DFT results

AgIn4AlSe8 (space group #111) was studied in r2SCAN + spin-orbit coupling, where its valence-band spin splitting Δ_v equals 0.00 meV, its magnitude of the conduction-band spin splitting equals 0.00 meV and its conduction-band spin-splitting coefficient α equals 0.06 eV Å.
Within r2SCAN + spin-orbit coupling, TlInAs2O7 (space group P-1) is found to have a valence-band spin splitting Δ_v of 0.00 meV, a valence-band linear Rashba/Dresselhaus spin-splitting coefficient of 0.00 eV Å, a magnitude of the conduction-band spin splitting of 0.00 meV and a conduction-band spin-splitting coefficient α of 0.00 eV Å.